Task: estimate the r2SCAN result for orthorhombic CaLuAlO₄ (space group Aem2, #39).
Answer: net magnetic moment μ 0.00 μB per atom

Q: What does G0W0 from r2SCAN give for cubic Cs₂KFeF₆ (space group Fm3̄m, #225)?
A: The smallest same-spin direct gap from G0W0 on top of r²SCAN is 8.39 eV, the splitting between majority- and minority-spin conduction band minima in r²SCAN-based G0W0 is 2.18 eV, the G0W0 quasiparticle band gap (r2SCAN starting point) is 6.59 eV and the energy separation between the spin-up and spin-down valence band maxima in single-shot GW starting from r2SCAN is 1.80 eV.